Simulation summary

GGA-PBEsol predicts that AgCuCdSiTe4 in I-4 (+0.8% biaxial strain in the (001) plane) has an energy relative to the unstrained cell of 0.439 meV/atom and a mean in-plane stress, positive in tension of 0.406 GPa.
HSE06 predicts that MoWO₆ in R3m, rhombohedral (biaxially strained by -1.5% in the (0001) plane, cell otherwise fixed) has a calculated band gap of 3.2 eV.